Calculated properties

Calculations on F on O's site next to interstitial N in monoclinic HfO2 [P21/c] (charge +1, spin 1/2, on the O site with 3 Hf at a mean 2.08 Å, about C1 symmetry, nucleus: Hf with 7 O at 2.04 to 2.31 Å and 1 N at 2.78 Å, 2.78 Å from the atom with the most spin) with r²SCAN on HSE06 geometries (remark: this charge is never the stable one; the isotropic part lacks core polarization) yield an isotropic hyperfine coupling constant of ¹⁷⁷Hf of -2.73 MHz and a ¹⁷⁷Hf anisotropic hyperfine parameter b (A∥ = a + 2b) of 0.62 MHz.

With PBE0-D3(BJ), we obtain for the gas-phase reaction [BMe2(NEtMe)]2 → 2 BMe2(NEtMe) (remark: not checked against measurements) an enthalpy change of dissociation at 298 K of 33.0 kJ/mol and an entropy of reaction at 298 K and 1 bar of 279 J/(mol K).

Calculations on a Pt substitutional in diamond cubic Si (ground-state configuration in each charge state) with r2SCAN meta-GGA (remark: the spin is unsure) yield a (-1/0) CTL above the VBM of 0.70 eV, a rate of change with pressure of E<sub>T</sub> − E<sub>V</sub> for the (0/-1) level of 0 meV/GPa and a pressure coefficient of E<sub>C</sub> − ε(0/-1) of -17 meV/GPa. Experiment gives Si (Fd-3m) a defect level above the valence band of 0.92 eV (for Pt, acceptor, upper of two levels).

Calculations on an isolated pair of neutral Rb and Bi atoms (lowest electronic state found, relative to the separate atoms) with scalar-relativistic Hartree-Fock (remark: not checked against measurements) yield a pair interaction energy at an interatomic distance of 0.35 Å of 10460.2 eV, a pair interaction energy at an interatomic distance of 0.4 Å of 7229.7 eV, a pair interaction energy at an interatomic distance of 0.45 Å of 5083.4 eV, a pair interaction energy at an interatomic distance of 0.5 Å of 3636.8 eV, a pair interaction energy at an interatomic distance of 0.6 Å of 2004.5 eV and a pair interaction energy at an interatomic distance of 0.7 Å of 1190.0 eV.

Calculations on a Zn atom (neighbours O at 1.93, 1.93, 2.03 and 2.04 Å; nearest metal Zn at 2.82 Å; 4.08 Å from the defect) at an O vacancy holding two H (charge +1; as two H on metals; the missing O was bonded to 4 Zn; nearest metals Zn at 1.8 Å, Zn at 1.9 Å, Zn at 2.3 Å, Zn at 2.4 Å and Zn at 3.1 Å) in a-In-Zn-O (cation ratio In:Zn = 1:5) with r2SCAN meta-GGA (remark: a learned potential made the glass; the structure isn't a minimum in HSE06; the isotropic part lacks core polarization; this form is never the stable one in HSE06) yield an isotropic part of the ⁶⁷Zn hyperfine interaction of -7.6 MHz, a ⁶⁷Zn hyperfine coupling A<sub>xx</sub> (smallest-magnitude principal value) of -3.2 MHz, a ⁶⁷Zn hyperfine principal value (intermediate in magnitude) of -9.3 MHz and a largest-magnitude principal component of the zinc-67 hyperfine interaction of -10.3 MHz.

With DD-r²SCAN, we obtain for a Si self-interstitial in α-quartz SiO<sub>2</sub> (net magnetization 0 μB (q = +4), 1 μB (q = +3), metastable geometry for q = +3) (remark: one charge is never the lowest (negative U); an unsure charge correction; one vibration describes it poorly; from an extrapolated curve; such values missed their lab check) a S (q = +3, from the q = +4 geometry) of 160.

With harmonic transition-state theory on rev-vdW-DF2, we obtain for SiCl<sub>3</sub>F(ads) → SiCl<sub>2</sub>F(ads) + Cl(ads) on Si-terminated CoSi<sub>2</sub>(111) (remark: this method missed its lab check on barriers) a log10 of the forward rate constant in s⁻¹ at 200 °C of 1.0, a log10 of the forward rate constant in s⁻¹ at 300 °C of 3.0, a log10 of the forward rate constant in s⁻¹ at 400 °C of 4.3, a log₁₀(k_−1/s⁻¹), reverse step, per site with θ = 1 for each reacting adsorbate, T = 300 °C of -3.6 and a log10 γ at 300 °C, γ = reaction probability per gas-surface collision of -10.1.

Calculations on a V_O in a stack of (001) m-HfO<sub>2</sub> between (001) TaC electrodes (in monoclinic HfO<sub>2</sub>, 9.0 Å from the outermost electrode layer at interface 1, site with 3 Hf nearest neighbours, areal density 7.5×10¹³ cm⁻²) with HSE06 hybrid DFT (remark: one site in one model) yield a defect charge q for the Fermi level at that of the electrode of 0.00 e, a number of electrons the electrode gains from the defect, from Bader analysis of 0.00 and a shortest cross-vacancy Hf-Hf distance of 3.32 angstrom.

Calculations on MoF<sub>4</sub>* → MoF<sub>3</sub>* + F* on the Mo/Si-terminated (110) surface of tetragonal MoSi<sub>2</sub> with optB88-vdW//rev-vdW-DF2 (remark: this method puts whole depositions too far uphill) yield a reaction energy with each species adsorbed separately of 0.10 eV.

Calculations on the P-O bond-breaking step in PSG wet etching by water alone (cluster model PO(OH)<sub>2</sub>-OPO(OH)<sub>2</sub>) (extra explicit H2O: 3, medium: pure water, mechanism: direct with no adduct) with DLPNO-CCSD(T)/CBS//B3LYP-D4 plus ωB97M-V/SMD solvation (remark: this method missed its lab check) yield a free energy of activation ΔG<sub>act</sub> (25 °C, max. rise from reactants or any prior minimum) of 107.6 kJ/mol and a log10(k<sub>Eyring</sub>/s⁻¹) per bond at 25 °C in pure water of -6.1.

Calculations on V_Zr in a-ZrB<sub>2</sub> (averaged over the different sites) with PBEsol on r²SCAN geometries (remark: not checked against measurements; a learned potential made the glass; sites were chosen for an easy hop of the host's atom) yield an E<sub>f</sub> (vs. bulk Zr) of 4.53 eV.

With LAK on r²SCAN geometries, we obtain for an In atom (bonded to 6 O at 2.04 to 2.45 Å) in InGaZnO<sub>4</sub> with an amorphous structure (defect-free, melt-quenched sample 4) (remark: such values missed their lab check, which had only other elements; a learned potential made the glass) an indium-115 quadrupolar coupling C_Q of 73 MHz.

Calculations on the Si–Ta pair (neutral atoms, isolated) (lowest state found, positive when the dipole vector (− to +) points toward Ta) with scalar-relativistic r²SCAN yield a dipole moment at R = 0.6 Å of 4.04 D, a dipole moment at R = 0.7 Å of 3.94 D, a dipole moment at R = 0.8 Å of 3.13 D, a dipole moment at R = 0.9 Å of 2.60 D, a dipole moment at R = 1 Å of 1.91 D and a dipole moment at R = 1.1 Å of 2.18 D.

With r²SCAN+rVV10 with spin–orbit coupling, we obtain for Ta_W–V_S complex in free-standing monolayer 2H-WS<sub>2</sub> (remark: a carrier spreads over the cell; such values missed their lab check) a (-1/0) CTL above the VBM of 0.42 eV, a (-1/0) CTL below the CBM of 1.29 eV and a vacuum-referenced (0/-1) charge transition level of -5.30 eV.

Calculations on Zn/V co-doped zinc-blende AlN (16.7% Zn and 8.33% V, as fractions of cation sites) (relaxed lattice parameters and positions (zero stress), one Al<sub>36</sub>Zn<sub>8</sub>V<sub>4</sub>N<sub>48</sub> SQS, no configurational averaging) with r²SCAN+rVV10 yield an effective CN of N of 3.8 and an average first-shell bond length of N of 1.892 angstrom.

Calculations on a Zn atom (bonded to 4 O; 2.40 Å from the defect) at interstitial H (charge -1; as a hydroxyl; nearest metals Zn at 2.4 Å, In at 2.6 Å, In at 2.8 Å, In at 2.9 Å and In at 3.1 Å) in amorphous In-Ga-Zn-O (In:Ga:Zn = 5:1:6) with LAK on r²SCAN geometries (remark: such values missed their lab check; a learned potential made the glass; metals trap two of the electrons, and in HSE06 such forms are almost never as stable as charge +1; includes a lasting rearrangement of the glass) yield a C_Q (e²qQ/h) of ⁶⁷Zn of -19.4 MHz.

Calculations on the reaction [C4H9S]* + HfCpCl3 → Cl* + [C4H9S]Hf(C5H5)Cl2 (HfCpCl3 = trichloro(cyclopentadienyl)hafnium) at a full inhibitor layer of butanethiol (bound by BuSH → C4H9S* + ½ H2; 5.7 per nm²) on clean Ru(0001) (supercell area 1.57 nm², p<sub>gas</sub> = 10 Pa) with transition-state theory on rev-vdW-DF2//r²SCAN+rVV10 (remark: not checked against measurements; from a constrained structure, not a true saddle; the final products' energy is unknown; with estimated vibrations) yield a log10(net TOF / s⁻¹) at 150 °C, without competing reactions of -52.0, a log10(net TOF / s⁻¹) at 250 °C, without competing reactions of -42.4 and a log10(net TOF / s⁻¹) at 350 °C, without competing reactions of -35.9.

Calculations on an O atom (bonded to 2 In and 2 Zn at 1.92 to 2.18 Å) in amorphous In-Ga-Zn-O (In:Ga:Zn = 3:1:2) (defect-free, melt-quenched sample 5) with HSE06 on r²SCAN geometries (remark: such values missed their lab check; a learned potential made the glass) yield a NQCC C_Q for ¹⁷O of -0.57 MHz.

With r2SCAN meta-GGA, we obtain for L12 ScPd<sub>3</sub> (structure optimized with r2SCAN) an average carrier speed at the Fermi level of 5.84 ×10⁵ m/s.

Calculations on the gas-phase dissociative electron attachment e⁻ + SiCl(OMe)3 → SiCl(OMe)2 + OCH3⁻ with B2GP-PLYP-D3(BJ)//ωB97X-D3(BJ) (remark: not checked against measurements) yield a thermochemical reaction threshold ΔE(0 K) of 3.73 eV.

With ωB97X-D3(BJ), we obtain for gaseous Sn(NEtMe)4⁺ (doublet, cation of: tetrakis(ethylmethylamido)tin) a Hirshfeld charge on Sn of 0.68 e, a least positive Hirshfeld charge on one ethylmethylamido ligand of -0.03 e, a most positive Hirshfeld charge on one ethylmethylamido ligand of 0.41 e, a Sn Hirshfeld spin population of 0.02, a lowest Hirshfeld spin population on one ethylmethylamido ligand of 0.00 and a highest Hirshfeld spin population on one ethylmethylamido ligand of 0.96.

With B2GP-PLYP-D3(BJ)//ωB97X-D3(BJ), we obtain for the gas-phase dissociative ionization e⁻ + RuH2Cl2 → RuHCl2 + H⁺ + 2 e⁻ (remark: not checked against measurements) a thermochemical reaction threshold ΔE(0 K) of 16.01 eV.

With r²SCAN-D4//PBE0-D3(BJ), we obtain for the gas-phase reaction SiMe3(NC4H8) + H2O → SiMe3(OH) + pyrrolidine (NC4H8: pyrrolidino) (remark: not checked against measurements) a reaction enthalpy ΔH<sub>r</sub> at T = 298 K of -41.7 kJ/mol.

With r2SCAN meta-GGA, we obtain for an In atom (bonded to 5 O; to 6 O without the defect; 2.22 Å from the defect) at an O vacancy (charge +2; the missing O was bonded to 2 In and 1 Ga; nearest metals In at 2.2 Å, Ga at 2.5 Å, In at 2.5 Å, Zn at 3.4 Å and In at 3.9 Å) in amorphous In-Ga-Zn-O (In:Ga:Zn = 1:1:2) (remark: such values missed their lab check, which had only other elements; a learned potential made the glass; includes a lasting rearrangement of the glass) an indium-115 quadrupolar coupling C_Q of 189 MHz and an electric field gradient asymmetry parameter of 0.29.

Calculations on the gas-phase reaction Ta(OtBu)5 + H2S → Ta(OtBu)4(SH) + tBuOH with PBE0-D3(BJ) (remark: not checked against measurements; the saddle lies below the separated products; the barrier from the reactants' complex may be much higher) yield a one-step activation enthalpy at 298 K relative to the separated reactants of -5.9 kJ/mol and an entropy of the transition state relative to the separated reactants at 298 K and 1 bar, single step of -177 J/(mol K).

Calculations on the first transition state in the aqueous cleavage of the Si-O bond of Si(OH)3-OSO2OH (a cluster model of SiO2 in sulfuric acid) by acid hydrolysis with H3O⁺ (3 further explicit waters, etchant at 1 mol/L, associative path; at this point: Si-O forms) with B3LYP-D4/C-PCM yield a Si–O distance to the leaving group of 1.704 angstrom, an imaginary-mode frequency ν<sub>i</sub> (magnitude) of 122 1/cm, a silicon–oxygen separation along the forming bond of 2.332 angstrom and an attack angle relative to the bond to the leaving group of 176 °.

With LDA on r²SCAN+rVV10 geometries, we obtain for a substrate-free Hf<sub>0.5</sub>Zr<sub>0.5</sub>O<sub>2</sub> film 2 cation layers thick, cut parallel to the (010) plane of the monoclinic P21/c crystal (plane-by-plane Hf/Zr ordering, uncovered surfaces) (remark: not checked against measurements; it may have no barrier to the lower form; only metastable) a specific surface energy (mean of both faces) of 2.3 J m⁻², an energy difference E − E<sub>m</sub> (m: bulk monoclinic P21/c phase) of 1936.9 meV per cation and a vacuum-level difference ΔE<sub>vac</sub> between the two sides (absolute value) of 0.27 eV.

Calculations on polar orthorhombic (Pca21) Hf0.5Zr0.5O2 with Fe on 6.25% of the cation sites and compensating vacancies on 1.56% of the O sites (stress-free, one quasi-random Hf15Zr15Fe2O63 cell, single domain, axis 1 the long one and 3 along the polarization as counted from fluorite) with r²SCAN+rVV10 (remark: not checked against measurements) yield an elastic constant C<sub>44</sub> of 80 GPa, an elastic constant C<sub>55</sub> of 76 GPa and an elastic constant C<sub>66</sub> of 117 GPa.

With RPBE//rev-vdW-DF2, we obtain for the reaction HCOOH* + F* → HCOO* + HF* on Ir(211) (remark: not checked against measurements) a reaction energy with each species adsorbed separately of -0.40 eV.

Calculations on a 4-atom Pd cluster on bare AlN(10-10) (lowest form found, unreacted with the surface) with r²SCAN+rVV10 (remark: this method missed its lab check) yield a binding energy per atom relative to isolated adatoms (positive = bound) of 0.41 eV, a binding energy of one atom to the rest of the adsorbed cluster, relative to an isolated adatom (positive if bound) of 0.70 eV, a per-atom atomisation energy of the adsorbed cluster into gas-phase atoms, leaving the clean slab of 3.46 eV and a fragmentation energy into adsorbed clusters of 2 and 2 atoms of 0.87 eV.

Calculations on the aqueous Ti(OH)<sub>3</sub>-OTi(OH)<sub>3</sub> + OH⁻ reaction (Ti–O cleavage, TiO<sub>2</sub> cluster model) (microsolvated by 3 additional H2O, c(etchant) = 1 mol/L, bond hydrolysis) with LC-ωPBE-D3(BJ)/SMD//B3LYP-D4 (remark: this method missed its lab check; includes the metal's uptake of water; the metal may hold too few waters; forms with a further bridge, which can be much lower, were left out) yield a G(reactant complex) − G(separated reactants) at 25 °C of -37.1 kJ/mol, a transition-state Gibbs energy with respect to the separated reactants (Ti–O scission, 25 °C) of 1.6 kJ/mol and a Gibbs free energy change from the separated reactants to the product complex at 25 °C of -15.3 kJ/mol.

With HSE06 on r²SCAN+rVV10 geometries, we obtain for 2D SnSe (monolayer, SnS prototype) (nonpolar phase at the polar phase's lattice constants, under -1% biaxial strain) (remark: not checked against measurements) a relative energy (polar phase set to zero) of 49.07 meV per 4-atom cell.